Simulation summary

We ran DFT (PBEsol) on the point defect Vac_Zn⁰ (site 2 of 5) in ordered Cd0.5Zn0.5S0.8Se0.2 [Cm, monoclinic] (40-site supercell, all Δμ = 0 relative to the elemental phases) (remark: doubtful) and found that its formation energy is 4.00 eV. We ran MACE-MPA-0 (machine-learned potential) on a neutral Li-on-Zr antisite (site 2 of 2) in LiZr3 [I4/mmm] (32-atom cell, Zr-rich) and found that its formation energy is -0.31 eV. When the point defect H_i⁰ in elpasolite Cs2NaBiF6 [Fm-3m, cubic] (30-site supercell, all Δμ = 0 relative to the elemental phases) is calculated with DFT (PBEsol), the formation energy is 2.05 eV. We ran HSE06 hybrid DFT on the point defect W_Zn⁰ in WPd6Zn [P4/mmm, tetragonal] (32-site supercell, all Δμ = 0 relative to the elemental phases) (remark: doubtful: it includes the strain energy of another functional's geometry) and found that its formation energy is 3.61 eV. We ran r2SCAN meta-GGA on the point defect Al_C⁰ in Al2C [P6_3/mmc, hexagonal] (C-rich limit, 54-atom supercell) and found that its formation energy is 6.54 eV. When the point defect Vac_Te⁰ in PdTe (palladium monotelluride) [R-3m, rhombohedral] (Te-rich limit, 28-atom supercell) is calculated with rVV10 (remark: doubtful), the formation energy is 1.52 eV. We ran HSE06 hybrid DFT on the point defect Vac_P⁰ (next to 4 Ga) in ordered Ga3.5Al0.5N3P [P3m1, trigonal] (48-site supercell, all Δμ = 0 relative to the elemental phases) (remark: doubtful: it includes the strain energy of another functional's geometry) and found that its formation energy is -0.20 eV. We ran DFT (PBEsol) on the point defect Vac_Ag⁰ (site 3 of 4) in Ag5Al3 [P-4m2, tetragonal] (Ag-rich limit, 32-atom supercell) and found that its formation energy is 0.81 eV. When the point defect P_Al⁰ (site 4 of 4) in Al4N3P [P3m1, trigonal] (32-site supercell, all Δμ = 0 relative to the elemental phases) is calculated with r2SCAN meta-GGA, the formation energy is 0.59 eV. When the point defect Vac_Mg⁰ (site 1 of 3) in Mg3Cd2Zn2O7 [Cm, monoclinic] (42-site supercell, all Δμ = 0 relative to the elemental phases) is calculated with MACE-MPA-0 (machine-learned potential), the formation energy is 6.64 eV. When the point defect Pd_Ti⁰ in Ti2PdSi2 [P4/mbm, tetragonal] (30-site supercell, all Δμ = 0 relative to the elemental phases) is calculated with HSE06 hybrid DFT (remark: doubtful: it includes the strain energy of another functional's geometry), the formation energy is 1.00 eV. When the point defect Vac_S⁰ (site 3 of 3) in Ba6PtS5 [C2/m, monoclinic] (36-site supercell, all Δμ = 0 relative to the elemental phases) is calculated with DFT-LDA (remark: doubtful: it includes the strain energy of another functional's geometry), the formation energy is 5.29 eV. We ran HSE06 hybrid DFT on the point defect Vac_Nb⁰ (site 2 of 3) in TiNb5Mo6 [Immm, orthorhombic] (24-site supercell, all Δμ = 0 relative to the elemental phases) (remark: doubtful: it includes the strain energy of another functional's geometry) and found that its formation energy is 4.92 eV. When the point defect Vac_Mg⁰ in Mg3Y3IrPt2 [P31m, trigonal] (27-site supercell, all Δμ = 0 relative to the elemental phases) is calculated with HSE06 hybrid DFT (remark: doubtful: it includes the strain energy of another functional's geometry), the formation energy is 1.74 eV. We ran HSE06 hybrid DFT on the point defect Vac_As⁰ (8-fold site) in Ca6As3O2 [I4/mmm, tetragonal] (33-site supercell, all Δμ = 0 relative to the elemental phases) (remark: doubtful: it includes the strain energy of another functional's geometry) and found that its formation energy is 0.44 eV. When the point defect Vac_As⁰ (site 1 of 3) in La2Cu3AuAs4 [P-4m2, tetragonal] (40-site supercell, all Δμ = 0 relative to the elemental phases) is calculated with PET-OMAD-S (machine-learned potential), the formation energy is 0.50 eV. When the point defect Pt_Sn⁰ in Pt9InSn2 [P4/mmm, tetragonal] (24-site supercell, all Δμ = 0 relative to the elemental phases) is calculated with r2SCAN+D3(BJ)-ATM, the formation energy is 2.33 eV. When a neutral Zn vacancy in Hf2CuZn6 [P-3m1] (27-atom cell, from the pure elements) is calculated with HSE06 hybrid DFT (remark: doubtful: it includes the strain energy of another functional's geometry), the formation energy is 0.66 eV. When the point defect Vac_F⁰ in AgF3 (silver(III) fluoride) [Im-3, cubic] (F-rich limit, 32-atom supercell) is calculated with r2SCAN meta-GGA, the formation energy is 1.54 eV. When the point defect Vac_Nb⁰ in NbAu2Zn3 [P4/mmm, tetragonal] (24-site supercell, all Δμ = 0 relative to the elemental phases) is calculated with HSE06 hybrid DFT (remark: doubtful: it includes the strain energy of another functional's geometry), the formation energy is 2.02 eV. When the point defect Vac_Zn⁰ in MoPd6Zn [P4/mmm, tetragonal] (32-site supercell, all Δμ = 0 relative to the elemental phases) is calculated with r2SCAN+SOC (remark: doubtful: it includes the strain energy of another functional's geometry), the formation energy is 2.30 eV. When the point defect Vac_Zr⁰ (site 1 of 2) in Zr3Pd12In [P4/mmm, tetragonal] (32-site supercell, all Δμ = 0 relative to the elemental phases) is calculated with r2SCAN+SOC (remark: doubtful: it includes the strain energy of another functional's geometry), the formation energy is 4.57 eV. We ran r2SCAN+SOC on the point defect Ca_Ti⁰ in CaTi2Ir2 [I4/mmm, tetragonal] (25-site supercell, all Δμ = 0 relative to the elemental phases) (remark: doubtful: it includes the strain energy of another functional's geometry) and found that its formation energy is 2.12 eV. We ran PET-OMat-S (machine-learned potential) on the point defect Mg_Al⁰ in Mg3Pd4Al2 [P-3m1, trigonal] (36-site supercell, all Δμ = 0 relative to the elemental phases) and found that its formation energy is 0.27 eV.